F9Fr9Mn2O2 (space group Cmcm) by r2SCAN+U => formation energy per atom -2.60 eV per atom
LiMoO6Os (space group P1) by r²SCAN => formation energy per atom -1.61 eV per atom
B5CoV2 (space group Cmcm) by r²SCAN => formation energy per atom -0.67 eV per atom
BFe3Si2Ti3 (space group P-62m) by r²SCAN => formation energy per atom -0.62 eV per atom
CCaO6S (space group C2) by r²SCAN => formation energy per atom -1.97 eV per atom
Ti2Zn (space group R3m) by r2SCAN+D4 => formation energy per atom -0.01 eV per atom
Cs2RbAu3As2 (space group R-3m) by r2SCAN+rVV10 => formation energy per atom -0.55 eV per atom
CuKMnS3 (space group Cmcm) by GGA-PBE => formation energy per atom -0.65 eV per atom
Lu4Zr3O12 (space group P-1) by r²SCAN => formation energy per atom -3.82 eV per atom
B2LaRu3 (space group P6/mmm) by r²SCAN => formation energy per atom -0.44 eV per atom
HfO6ScTa (space group P4_2nm) by r2SCAN+rVV10 => formation energy per atom -3.61 eV per atom
GaN4PZn2 (space group I-4) by r2SCAN+rVV10 => formation energy per atom -0.65 eV per atom